Computed values

| Compound | Space group | Case | Functional | Remark | Result |
|---|---|---|---|---|---|
| hexagonal gallium mononitride | - | Ga vacancy paired with Ga-site Mn (V_Ga–Mn_Ga), N↑ − N↓ equivalent to 3 μB at q = -2 and 4 μB at q = -3 | DFT-r2SCAN | such values missed their lab check | emission linewidth at 0 K for hole capture by the -3 charge state 0.34 eV |
| Ge(100)-(2×1), with one OH and one H on each dimer, and every OH on the same side of the row | - | cell's unreacted Ge-H bonds (4, held in place) around the step O-H* + SiMe3(NMe2) → O-SiMe3* + HNMe2, 1.3 nm² cell | PBEsol Born charges | not checked against measurements; the product may have lower forms; rough, from few k-points | summed IR stretch intensity (after the step, E ⊥ surface) 68 km/mol |
| hafnium zirconate | Pc, monoclinic | Hf-site Al (Al_Hf), polar orthorhombic phase, Hf and Zr in alternate (001) planes, charge +1, spin 1, about C1 symmetry, nucleus: Hf with 7 O at 2.02 to 2.23 Å, 3.73 Å from the atom with the most spin | PBEsol on HSE06 geometries | a lower, rearranged state exists; the isotropic part lacks core polarization | Hf-177 isotropic HFCC -9.94 MHz; axial hyperfine constant b of hafnium-177 with A∥ = a + 2b -0.19 MHz |
| reduced-density amorphous InGaZnO4 (ρ = 5.24 g cm⁻³) | - | Ga atom (bonded to 3 O and 1 H; to 4 O without the defect; 1.58 Å from the defect) at an O vacancy holding one H (charge +1; as H on metal; the missing O was bonded to 1 Ga and 2 Zn; nearest metals Ga at 1.6 Å, Zn at 2.0 Å, Zn at 2.1 Å, Zn at 3.4 Å and Ga at 3.6 Å) | HSE06 on r²SCAN geometries | such values missed their lab check; a learned potential made the glass | ⁷¹Ga quadrupolar coupling constant C_Q 22.7 MHz |
| Cl occupying the oxygen site in amorphous 1:1:4 In-Ga-Zn oxide | - | O site originally coordinated by Ga (1.84 Å), two Zn (1.99 and 2.25 Å) and In (2.18 Å) | DFT-r2SCAN | a learned potential made the glass; not checked against measurements; one site in one model; in a larger cell the conduction band may take its electrons | (+/−) transition level below the conduction band -0.60 eV |
| RuO4 on a (2×1)-O overlayer at threefold hollows on W(110), θ_O = 1/2 ML | - | molecular adsorption, coverage 0.88 nm⁻² | rev-vdW-DF2 | at best metastable, as a reacted form is lower in r2SCAN+rVV10 | min. d(O–W), adsorbate O to surface W 1.90 angstrom |
| ZnO(0001) (wurtzite, hydroxylated, 5.6 bridging OH/nm²) | - | surface Zn atom (bonded to 4 O, and to O of the adsorbate; 1.1 Å below the adsorbate-free surface's top heavy atom) beside intact adsorbed MoO2Cl2, surface concentration Γ = 0.92 nm⁻² | HSE06 ΔSCF on r²SCAN+rVV10 geometries | its lab check passed, but had no case like this; the slab has an unscreened polarization field; partly dissociated, with a bond stretched by over 18%; the slab's own field lowers the top's lines by roughly 0.2 eV against the substrate's; its calibration, in a metal, may not carry over; a bond of the surface opens | BE(Zn 2p3/2) relative to E_vac of the surface prior to adsorption (single-line experimental calibration) 1024.19 eV |
| SiOCH model surface of methylated a-SiO2 (2.8 Si-CH3/nm², 1.4 OH/nm²) | - | reaction C-H* + RuO4 → C-(RuO4·H)* at a full inhibitor layer of butylphosphonic acid (bound by BuPO3H2 + OH* → PC4H10O3* + H2O; 0.7 per nm²), 1.45 nm² of surface per supercell | ωB97M-V//r²SCAN+rVV10 | not checked against measurements; its electronic state is in doubt; one patch of a glass that a learned potential made; the slab may have a lower form | ΔETS (vs. separated reactants) 0.94 eV; activation energy from the adsorbed state 1.34 eV; change in transition-state energy on inhibition, inhibited minus uninhibited, most favourable site on each surface 0.15 eV |